According to DFT-HSE06, F on O's site in amorphous Ga-Zn oxide (Ga:Zn = 1:5) (mean over 7 sites with 3 Zn around the defect's anion, Fermi level at the conduction band minimum, against ½F2 and ½O2) (remark: a learned potential made the glass; not checked against measurements; some of its traps are shallow in r2SCAN, and may ionise in a larger cell) has a formation energy in charge state -1 of 0.10 eV. According to TASK, an interstitial H defect in the near-interface region of model 2 of the SiO$_2$/Si(001) stack (0.4 Å from interface 2 into the Si, q = +1: bonded to 2 Si, q = -1: bonded to 1 Si) (remark: one site in one model; its depth differs with its charge; the same calculation in HSE06 missed its lab check) has an effective correlation energy U (negative for negative-U behavior), charge state 0 of -0.15 eV. At the DFT-r2SCAN level, a zirconium atom occupying a silicon lattice site adjacent to an arsenic atom occupying a silicon lattice site in α-quartz silica [No. 154] (charge +1, atom: Zr with 4 O at 1.92 to 2.02 Å, part of the defect) shows a ground-state partial charge on zirconium from Bader analysis of 2.64 e. According to DFT-r2SCAN, an O vacancy (charge +1; the missing O was bonded to 2 Ga and 1 Zn; nearest metals Zn at 1.8 Å, Ga at 1.8 Å, Ga at 2.3 Å, Zn at 3.5 Å and In at 3.6 Å) in amorphous 1:4:1 indium-gallium-zinc oxide (remark: not checked against measurements; a learned potential made the glass; this form is never the stable one in HSE06) has an In, Ga and H hyperfine-induced ESR width (SD of the full spectrum about its centre) of 71.2 mT, a standard deviation of the full EPR spectrum due to In, Ga and H hyperfine splittings excluding the largest-contributing nucleus of 7.3 mT and a spin-density participation ratio normalised to a cell of about 170 atoms of 0.035. According to DFT-HSE06, a missing gallium atom adjacent to a fluorine atom occupying an oxygen lattice site in β-gallium oxide [No. 12] (charge +1, spin 3/2, on the Ga site with 4 O at a mean 1.84 Å and the O site with 3 Ga at a mean 1.91 Å, about Cs symmetry, nucleus: Ga with 4 O at 1.82 to 1.87 Å, 1.87 Å from the atom with the most spin, mean of 2 alike) (remark: the ground state is unsure) has a C$_Q$(⁶⁹Ga) of -20.1 MHz, a quadrupolar asymmetry parameter η$_Q$ of 0.41, a ∫(ρ↑ − ρ↓) dV over the atom's Voronoi cell of -0.006 electrons, a s-orbital spin population in the atom's PAW sphere of -0.006 electrons, a spin-up minus spin-down p occupation in the atom's PAW sphere of -0.011 electrons and a N$_d$↑ − N$_d$↓ in the atom's PAW sphere of 0.006 electrons. According to DFT-r2SCAN, the tetragonal polymorph of ZrO$_2$ (P42/nmc) (pinned to the (001) surface mesh of the polar phase at -3% biaxial strain, own lowest-energy film orientation) (remark: not checked against measurements) has a shortest edge length of the pseudo-cubic unit cell of 4.920 Å, a second-longest pseudocubic lattice parameter of 5.127 Å and a long-axis lattice parameter of the pseudocubic cell of 5.269 Å. According to ωB97M(2)//PBE0-D3(BJ), the gas-phase reaction Ni(acac)2 → Ni(acac) + acac (acac: acetylacetonato) (remark: not checked against measurements; a ground state's spin is unsure) has a reaction enthalpy for bond cleavage at 298 K of 373.9 kJ mol⁻¹. According to LAK on r2SCAN geometries, an H atom (neighbours Zn at 1.73 Å (which has 4 O), Zn at 2.13 Å (5 O); nearest O at 2.12 and 2.66 Å) with the most spin in its sphere at interstitial H (charge 0; as H on metal; nearest metals Zn at 1.7 Å, Zn at 2.1 Å, Zn at 2.8 Å, Zn at 3.0 Å and Zn at 3.1 Å) in amorphous In-Zn-O with In:Zn = 1:3 (remark: a learned potential made the glass; the structure isn't a minimum in HSE06; this form is never the stable one in HSE06) has a s-orbital spin population in the atom's PAW sphere of 0.228 electrons. At the RPBE level, Ru cluster with 6 atoms on Co(0001) (lowest-energy flat-lying configuration) (remark: its magnetic state differs between methods) shows a shortest Ru-Ru internuclear distance in the cluster of 2.33 Å, a closest contact with a surface Co atom of 2.41 Å, a sum of the Bader charges of the cluster atoms of -0.57 e, a net spin magnetization of the cluster by Hirshfeld partitioning of 2.4 μB and an E$_{adh}$ (vs. isolated cluster at its as-adsorbed geometry, positive if bound) of 12.57 eV. At the RPBE level, the Σ3 asymmetric tilt GB in fcc Ir, (55$\bar{7}$) plane of one grain facing ($\bar{1}$$\bar{1}$3) of the other, tilt axis [1$\bar{1}$0] (remark: the same calculation in r2SCAN missed its lab check) shows a grain-boundary energy, γ$_{GB}$ of 1.286 J/m^2. According to RPBE, the pseudomorphic Cu_2ML/Ru(0001) surface (remark: the added element's arrangement is assumed) has a workfunction of 4.32 eV. According to detailed balance with unit sticking on optB88-vdW//rev-vdW-DF2, adsorbed NO on Ni–Si-terminated NiSi(010) (lattice constants ordered b < a < c) (remark: the same calculation in rev-vdW-DF2 missed its lab check on binding energies) has a log₁₀ of the desorption rate coefficient in s⁻¹ at 200 °C of -10.5, a log₁₀ of the desorption rate coefficient in s⁻¹ at 300 °C of -5.7 and a log₁₀ of the desorption rate coefficient in s⁻¹ at 400 °C of -2.3. According to ωB97M-V with measured sublimation enthalpies and rev-vdW-DF2's formation energy of the solid, the reaction MoH2Cp2(g) + 5 SiH2Cl2(g) → MoSi2(s) + 3 SiCl2(g) + 5 C2H2(g) + 4 H2(g) + 4 HCl(g) (remark: this method missed its lab check) has a ΔH(298 K) of reaction of 14.99 eV. According to PBE0-D3(BJ), the gas-phase reaction Ir(iPr-amd)(C2H4)2 + NH3 → Ir(NH2)(C2H4)2 + HiPr-amd (iPr-amd: N,N'-diisopropylacetamidinato) (remark: not checked against measurements) has a reaction enthalpy at 298 K of 132.6 kJ mol⁻¹ and an entropy of reaction at 298 K and 1 bar of 68 J/(mol K). At the ωB97X-D3(BJ) level, the transition state for protolytic elimination of HCl from MoCl$_4$ + HN(CH$_3$)$_2$ to form Mo(N(CH$_3$)$_2$)Cl$_3$ in the gas phase (on the triplet surface) shows a H···Cl separation in the nascent bond of 1.34 Å and a BO_Mayer(H–Cl) of the forming bond of 0.82. At the r2SCAN+rVV10 level, the etch step (*Si)2(*SiI)SiI + I2(g) → (*Si)(*SiI)SiI2 + *SiI (I2 breaking the Si-Si back bond) on (2×1)-reconstructed Si(100) surface with each dimer atom capped by a single I (cell area 1.18 nm²) (remark: this method missed its lab check on barriers; a higher saddle may lie on the way; a lower path may exist; includes the strain of a crowded layer) shows a forward barrier from the adsorbed state of 2.97 eV, an E(TS) − E(separated reactants) of 2.65 eV and a reverse activation energy from an intermediate of 0.61 eV. At the rev-vdW-DF2 level, orthorhombic SiP [Cmc21] (remark: not checked against measurements) shows a formation energy (from solid Si and black phosphorus) of -0.15 eV atom⁻¹. At the rev-vdW-DF2//r2SCAN+rVV10 level, the reaction N-H* + RuO4 → N-RuO3(OH)* on amorphous Si2N2O with 1.7 NH2, 3.4 OH and 3.4 NH per nm² (1.18 nm² cell) (remark: r2SCAN+rVV10 missed its lab check on barriers; an electron probably moves on adsorption; its edge-sharing tetrahedra may be unusually reactive; one patch of a glass that a learned potential made; the slab has a lower form) shows an activation energy E$_a$ referenced to the adsorbed state of 1.26 eV. According to PBEsol + Boltzmann transport with a constant mean free path, orthorhombic Ca$_3$Rh$_8$B$_6$ (calcium rhodium boride) [No. 69] (r²SCAN geometry, a < b < c setting) (remark: the same calculation in r2SCAN missed its lab check) has an apparent charge-carrier density from the modulus of the mean Hall constant at 295 K of 1.82 ×10²² cm⁻³ and a Hall mobility at 295 K divided by the mean free path in nm of 1.65 cm2/V·s. At the DFT-PBEsol level, Sn at the bcc Mo Σ9 (114)[1$\bar{1}$0] symmetric tilt GB (solute concentration at the boundary of 1 atom/0.84 nm²) (remark: the same calculation in r2SCAN missed its lab check) shows a solute segregation energy to the lowest-energy site from a substitutional site in bulk Mo (negative if bound) of -1.23 eV. According to DFT-r2SCAN, a tungsten interstitial in α-quartz germanium dioxide has a Bader charge of the W atom in charge state +4 of 3.02 e and a Bader charge of the W atom in charge state +2 of 3.05 e. At the ωB97M-V/C-PCM//B3LYP-D4 with no outer waters and a literature proton hydration energy level, the aqueous-phase deprotonation step [Co(C$_4$H$_4$O$_6$)(H$_2$O)$_3$] → [Co(C$_4$H$_3$O$_6$)(H$_2$O)$_3$]⁻ + H⁺ (ligand, in any protonation state: L-tartrate) (remark: the same calculation in ωB97M-V/SMD missed its lab check) shows a dissociation constant (pKa, 25 °C) of 12.3. At the BEEF-vdW on rescaled rev-vdW-DF2 geometries level, Mn_Ta in Ta(110) (site depth 2.2 Å) (remark: the same calculation in rev-vdW-DF2 missed its lab check on pure metals; a lower magnetic state may have been missed; reference state: a lower magnetic state may have been missed) shows a ΔE$_{seg}$ (this site minus the equivalent site at 4.6 Å depth) of 0.09 eV. At the r2SCAN+rVV10 level, a 5-atom Ir cluster on TiN(111) terminated by a complete NH layer at the positions of the next N layer (remark: an idealized termination; this method missed its lab check; reactions weren't searched for, so a lower one may exist) shows an energy of the configuration with broken surface bonds relative to the lowest-energy intact one of -1.34 eV.